Calculated properties

Calculations on the complex formed by strontium on the hafnium site and a missing oxygen atom in monoclinic hafnium oxide (#14) (charge -1, spin 1/2, on the O site with 3 Hf at a mean 2.08 Å, about C1 symmetry, nucleus: Sr with 6 O at 2.27 to 2.54 Å, part of the defect, 3.74 Å from the atom with the most spin) with DFT-HSE06 (remark: the isotropic part lacks core polarization) yield a smallest-magnitude principal value of the ⁸⁷Sr hyperfine tensor of -54.2 MHz, a principal HFCC A(⁸⁷Sr), intermediate in magnitude of -54.6 MHz and a largest-magnitude principal value of the ⁸⁷Sr hyperfine tensor of -74.8 MHz.